Computed values

- Ru4PtAl5 in P4/mmm, with the lattice vectors of Co4PtAl5: MACE-MPA-0 (machine-learned potential) lowest zone-centre optic mode frequency (negative when imaginary) 84.92 cm-1
- Sc4Zr in I4/m: HSE06 hybrid DFT incompressibility 61 GPa
- Zr3GeO8 in I-42m, +1% biaxial strain in the (110) plane: HSE06 hybrid DFT computed VBM–CBM gap 5.6 eV
- Hf2GaPb3 in P-4m2, at 3 GPa: HSE06 hybrid DFT density of electronic states g(E) within roughly 0.2 eV on either side of the Fermi level 0.556 states/eV per atom
- Cd5S2Se3 in R3m, (0001) in-plane biaxial strain of +1%, no out-of-plane cell relaxation: Stillinger-Weber (force field) lowest zone-centre optic mode frequency (negative when imaginary) 44.24 cm-1
- La2Se3 in R-3c: r2SCAN meta-GGA computed lowest direct bandgap 2.751 eV; vs measured: La2Se3 (I-43d): band gap = 2.3 eV
- Ti4WRu3 in P4/mmm: SevenNet-l3i5 (machine-learned potential) single-crystal elastic constant C44 42.33 GPa, Poisson's ratio (Voigt–Reuss–Hill average) 0.390, polycrystalline P-wave velocity 5.576 km s⁻¹, aggregate shear-wave velocity V_S 2.366 km s⁻¹, Debye temperature from elastic constants 322.5 K
- Ca2MgSe3 in Cc: r2SCAN meta-GGA lowest zone-centre optic mode frequency (negative when imaginary) 38.13 cm-1, direction-averaged optical dielectric constant 3.861, isotropically averaged refractive index n(λ → ∞) 1.965